Computed values

* rhombohedral SbSiTe3 (No. 148): HSE06 magnetic moment 0.00 μ_B/atom
* monoclinic Cs2GeO3 (No. 12): r²SCAN magnetic moment 0.00 μ_B/atom
* monoclinic Rb2Te3Zr (No. 14): r²SCAN magnetic moment 0.00 μ_B/atom
* orthorhombic Ir4Li2NiOs (No. 25): r²SCAN magnetic moment 0.00 μ_B/atom
* trigonal Ni3O9Sr4 (No. 150): r2SCAN+U (remark: the magnetic order is undecided) magnetic moment 0.04 μ_B/atom
* CaIrO3-type Al2O3 (Cmcm): r2SCAN0 magnetic moment 0.00 μ_B/atom
* rhombohedral Cs3F6Sb (No. 146): r2SCAN+rVV10 magnetic moment 0.00 μ_B/atom
* monoclinic Se7Sn5 (No. 12): r2SCAN+rVV10 magnetic moment 0.00 μ_B/atom
* tetragonal Al2PtRu (No. 123): r²SCAN magnetic moment 0.00 μ_B/atom
* hexagonal B4HoTa (No. 191): r²SCAN (remark: 4f moments left out) magnetic moment 0.00 μ_B/atom
* β-NaFeO2-type InLiS2: r²SCAN magnetic moment 0.00 μ_B/atom
* monoclinic O27Pt8Y8 (No. 5): r²SCAN magnetic moment 0.00 μ_B/atom
* orthorhombic AlCoSi (No. 62): r²SCAN (remark: the magnetic order is undecided) magnetic moment 0.16 μ_B/atom
* triclinic B12KN15 (No. 1): r2SCAN+rVV10 magnetic moment 0.00 μ_B/atom
* FeCo4Ga (C2/m): r²SCAN magnetic moment 1.64 μ_B/atom
* orthorhombic Al4Be2Rh (No. 63): r²SCAN magnetic moment 0.00 μ_B/atom